Calculated properties

LaGe2 (space group I41/amd), on the lattice of LaSi2 | r²SCAN | electronic density of states near the Fermi level (within about 0.2 eV): 0.416 states/eV per atom | isotropically averaged Drude plasma energy: 4.795 eV | basal-plane Drude plasma energy ħω_p: 4.840 eV | unscreened plasma frequency along c: 4.702 eV | ρ × λ (directional average): 15.20 10⁻¹⁶ Ω m² | bulk resistivity × MFP, basal plane: 14.57 10⁻¹⁶ Ω m²
trigonal Al$_{2}$Co$_{2}$Si (space group P$\bar{3}$m1, No. 164), uniaxially strained by +1% along [0001] | GGA-PBEsol | minimum optical phonon frequency ω$_{min}$ at the Γ point (imaginary modes negative): 226.7 1/cm
Ni3PdTl8 (space group Pm-3m) | MACE-MPA-0 (machine-learned potential) | bulk modulus K: 46 GPa
tetragonal AgSn$_{3}$Sr (space group I4mm, No. 107) | rSCAN (remark: doubtful: it includes the strain energy of another functional's geometry) | formation enthalpy: -0.32 eV per atom
InGa2AlAs4 (space group I-4) | HSE | V/N: 24.2 A^3/atom
tetragonal C$_{6}$Mo$_{5}$Zr (space group P4/mmm, No. 123) | HSE12 | theoretical electronic band gap: 0.00 eV
tetragonal PSn | r²SCAN | electronic density of states near the Fermi level (within about 0.2 eV): 0.237 states/eV per atom | Fermi velocity averaged over the Fermi surface: 14.04 10⁵ m/s | polycrystalline shear modulus in the Voigt-Reuss-Hill approximation: 42.40 GPa | Young's modulus (Voigt–Reuss–Hill average): 105.1 GPa | single-crystal elastic constant C11: 172.6 GPa | single-crystal elastic constant C12: 54.55 GPa
cubic PtSbYb (space group F$\bar{4}$3m, No. 216) | r²SCAN | V/N: 23.6 A^3/atom
tetragonal FeIr$_{4}$ (space group I4/m, No. 87) | GGA-PBEsol (remark: not the ground state) | net spin moment: 0.51 μB per atom
rhombohedral ordered Mg$_{0.25}$Hg$_{0.75}$S$_{0.5}$Te$_{0.5}$ (space group R3m, No. 160), ε$_{biax}$ = -2% in the (0001) plane | GGA-PBEsol (remark: without LO-TO splitting) | highest Γ-point phonon frequency: 285 1/cm
rhombohedral ordered K$_{0.5}$Na$_{0.5}$F (space group R$\bar{3}$m, No. 166) | GGA-PBEsol | minimum optical phonon frequency ω$_{min}$ at the Γ point (imaginary modes negative): -90.16 1/cm | mean clamped-ion dielectric constant: 1.741 | mean long-wavelength refractive index: 1.320 | n$_{e}$ − n$_{o}$: -0.008
SrIrAl4Si2 (space group P4/mmm) | HISS+SOC | electronic density of states near the Fermi level (within about 0.2 eV): 0.174 states/eV per atom
orthorhombic Al$_{2}$Ni (space group Cmmm, No. 65) | SevenNet-l3i5 (machine-learned potential) | formation enthalpy: -0.39 eV per atom
LiIrTe2 (space group P63/mmc) | SCAN | theoretical electronic band gap: 0.57 eV
tetragonal Co$_{2}$FeSb (space group I4/mmm, No. 139) | CHGNet 0.3.0 (machine-learned potential) | V/N: 13.4 A^3/atom
tetragonal SSeSnSr (space group P4/mmm, No. 123) | r²SCAN | formation enthalpy: -1.38 eV per atom
Zn2TiGeO6 (space group R3) | HSE | formation enthalpy: -2.04 eV per atom
tetragonal AgPd$_{2}$Pt (space group P4/mmm, No. 123) | PET-OMAD-S (machine-learned potential) | formation enthalpy: 0.00 eV per atom
tetragonal Al$_{2}$CS (space group I$\bar{4}$2d, No. 122) | r²SCAN | theoretical electronic band gap: 2.07 eV
orthorhombic MoS$_{8}$Ta$_{2}$V (space group Pmm2, No. 25) | rVV10 | minimum optical phonon frequency ω$_{min}$ at the Γ point (imaginary modes negative): 21.87 1/cm
monoclinic ordered Mg$_{0.75}$Zn$_{0.25}$Se (space group Cm, No. 8) | evGW0@r²SCAN | theoretical electronic band gap: 3.87 eV
ScAlN2 (space group P-4m2), +2% biaxial strain in the (110) plane | PBEsol on HSE06 bands+SOC | μ$_{n}$ (directional avg., T = 300 K): 306.8 cm2/V·s | electron mobility μ$_{n}$ (avg. in strained plane, T = 300 K): 291.4 cm2/V·s | μ$_{e}$ at 300 K (⊥ strained plane): 337.7 cm2/V·s | μ$_{p}$ at 300 K (isotropic average): 52.52 cm2/V·s | hole mobility at 300 K averaged over directions in the strained plane: 66.85 cm2/V·s | mobility of holes along the normal to the strained plane at T = 300 K: 23.88 cm2/V·s
tetragonal HfNiY (space group P4/nmm, No. 129) | PET-OMat-S (machine-learned potential) | V/N: 21.7 A^3/atom
hexagonal CHfMoN (space group P$\bar{6}$, No. 174) | HSE | electronic density of states near the Fermi level (within about 0.4 eV): 0.353 states/eV per atom